triclinic C12H4P2Se2 (space group P-1, #2), P = 6 GPa by HSE06+D3 -> theoretical smallest direct gap 0.722 eV
trigonal Pt2NiCuAl6 (space group P3m1, #156) by MACE-MPA-0 (machine-learned potential) -> elastic constant C44 74.46 GPa, Poisson's ratio (Hill average) 0.287, longitudinal speed of sound in a polycrystal 5.708 km/s, transverse speed of sound in a polycrystal 3.120 km/s, elastic Debye temperature 417.7 K
cubic Cs2MnI6 (space group Fm-3m, #225) by vdW-DF2 -> net moment 0.3 μB per atom
rhombohedral Hg2Zn5S5Se2 (space group R3m, #160) by PET-OMat-S (machine-learned potential) -> shear modulus (Hill average) 25.41 GPa, Young's modulus (Hill average) 66.54 GPa, elastic constant C11 95.14 GPa, elastic constant C12 38.99 GPa, elastic constant C13 36.13 GPa, elastic constant C33 111.9 GPa
InAl2NAs2 (space group P3m1) by HSE -> theoretical band gap 0.0 eV
hexagonal InCuAl2O4 (space group P-6m2, #187), -2.25% uniaxial strain parallel to [11-20] by PET-MAD-S 1.6 (machine-learned potential) (remark: without LO-TO splitting) -> top optical phonon 783 cm⁻¹
eriochalcite (H4CuO2Cl2), P = 2.5 GPa by TASK (remark: doubtful) -> mean electron mass 2.82 electron masses
tetragonal Li2TlAsS4 (space group I-42m, #121) by GGA-PBEsol -> shear modulus (Hill average) 14.27 GPa, Young's modulus (Hill average) 37.14 GPa, elastic constant C11 61.17 GPa, elastic constant C12 33.28 GPa, elastic constant C13 19.30 GPa